First-principles data

Within r²SCAN+U, Cu3 Fe1 O9 Rh4 (P6̄m2) is found to have a bulk modulus of 195 GPa.
Within r²SCAN+U, Li2CuVO4 (Pna21) is found to have a bulk modulus of 84 GPa.
B29P (P1) (no spin) was studied in r2SCAN, where its bulk modulus equals 197 GPa.
Within r2SCAN, cotunnite hafnium(IV) oxide (Pnma) is found to have a bulk modulus of 251 GPa. In experiments on it, the bulk modulus is 340 GPa (PbCl2 type).
B1 Fe1 Re2 (P6₃/mmc) was studied in r2SCAN, where its bulk modulus equals 283 GPa.
C14H6N6Se (P-1) was studied in r²SCAN+D4, where its bulk modulus equals 16 GPa.
ordered Ba₁.₅Sr₀.₅ScOsO₆ (Pn3̄m) was studied in r2SCAN, where its bulk modulus equals 166 GPa.
B2 F3 O3 Sb1 (P1) was studied in r²SCAN+rVV10, where its bulk modulus equals 39 GPa.